Ba5Sb4 (Cmce, orthorhombic) was studied in r2SCAN+rVV10 shifted to the HSE06 gap, where its refractive index na at 589 nm equals 4.17, its b-axis refractive index at 589 nm equals 4.03 and its refractive index along the c axis at 589 nm equals 4.58.
BePuO4(OH) (C2/c, monoclinic) was studied in r2SCAN shifted to the HSE06 gap, where its refractive index at 57° from [001] at a wavelength of 589 nm equals 2.05, its b-axis refractive index at 589 nm equals 2.27 and its refractive index at 589 nm for light polarized at 33° to a equals 2.44.
Within r2SCAN+rVV10 shifted to the HSE06 gap, C22H22CoN8O6S2 (P-1) is found to have a refractive index at 589 nm in a direction 46° from the b axis of 1.65, a refractive index at 589 nm for light polarized at 33° to a of 1.71 and a refractive index at 13° from [001] at a wavelength of 589 nm of 1.77.
Li2AgUBr8 (P-1, triclinic) was studied in r2SCAN+U shifted to the HSE06 gap, where its refractive index at 46° from [001] at a wavelength of 589 nm equals 1.23, its refractive index at 589 nm in a direction 24° from the b axis equals 1.95 and its refractive index at 589 nm for light polarized at 32° to a equals 2.00.
Within r2SCAN+rVV10 shifted to the HSE06 gap, C14H15Br2NO (P-1) is found to have a refractive index at 589 nm in a direction 25° from the b axis of 1.63, a refractive index at 589 nm for light polarized at 44° to a of 1.86 and a refractive index at 23° from [001] at a wavelength of 589 nm of 1.89.
Within r2SCAN+rVV10 shifted to the HSE06 gap, KNbS3 (P2_1/m, monoclinic) is found to have a b-axis refractive index at 589 nm of 2.88, a refractive index at 589 nm for light polarized nearly perpendicular to the ab plane of 2.70 and a refractive index at 589 nm for light polarized at 3° to a of 2.83.
Rb2CaCdAs2 (P-4m2) was studied in r2SCAN+rVV10 shifted to the HSE06 gap, where its ordinary index no at 589 nm (E ⊥ c) equals 3.11 and its refractive index along the c axis at 589 nm equals 3.03.
C10H20O7 (P-1, triclinic) was studied in r2SCAN+rVV10 shifted to the HSE06 gap, where its refractive index at 589 nm for light polarized at 22° to a equals 1.59, its refractive index at 589 nm in a direction 26° from the b axis equals 1.61 and its refractive index at 32° from [001] at a wavelength of 589 nm equals 1.62.
Pb2MnSnCl8 (P2/m, monoclinic) was studied in r2SCAN+U+rVV10 shifted to the HSE06 gap, where its refractive index at 41° from [001] at a wavelength of 589 nm equals 2.09, its refractive index at 589 nm for light polarized at 40° to a equals 2.13 and its b-axis refractive index at 589 nm equals 2.14.
Within r2SCAN+rVV10 shifted to the HSE06 gap, KLiRuBr6 (P312, trigonal) is found to have an ordinary index no at 589 nm (E ⊥ c) of 2.41 and a refractive index along the c axis at 589 nm of 2.06.
Within r2SCAN+U shifted to the HSE06 gap, Mn2(SO4)3 (C2/c, monoclinic) is found to have a refractive index at 27° from [001] at a wavelength of 589 nm of 1.78, a b-axis refractive index at 589 nm of 1.99 and a refractive index at 589 nm for light polarized at 58° to a of 2.00.
Within r2SCAN shifted to the HSE06 gap, LiYMo2O8 (P-1, triclinic) is found to have a refractive index at 589 nm in a direction 28° from the b axis of 2.10, a refractive index at 589 nm for light polarized at 37° to a of 2.12 and a refractive index at 45° from [001] at a wavelength of 589 nm of 2.12.
Within r2SCAN+rVV10 shifted to the HSE06 gap, Ba2CaGa2P4 (C2/m, monoclinic) is found to have a b-axis refractive index at 589 nm of 3.37, a refractive index at 28° from [001] at a wavelength of 589 nm of 3.54 and a refractive index at 589 nm for light polarized at 48° to a of 3.73.
Within r2SCAN+rVV10 shifted to the HSE06 gap, SrHgTc2O8 (P-3m1, trigonal) is found to have an ordinary index no at 589 nm (E ⊥ c) of 2.24 and a refractive index along the c axis at 589 nm of 2.08.
Within r2SCAN+rVV10 shifted to the HSE06 gap, ordered HfSe1.5S1.5 (Pm, monoclinic) is found to have a n(589 nm, E ⊥ ab) of 2.89, a refractive index na at 589 nm of 3.54 and a b-axis refractive index at 589 nm of 3.86.
Within r2SCAN+rVV10 shifted to the HSE06 gap, Tl2UO2F4 (C2/m, monoclinic) is found to have a refractive index at 32° from [001] at a wavelength of 589 nm of 1.83, a b-axis refractive index at 589 nm of 1.85 and a refractive index at 589 nm for light polarized at 35° to a of 2.00.